Computed values

SrBi2TiO6 (R3), at 6 GPa; TPSSh; computed bandgap 3.65 eV
trigonal Cr1 Cs1 H6 Mg1 Rb1 (P3m1, no. 156), spins alternating (0001) planes; HSEsol; computed bandgap 1.91 eV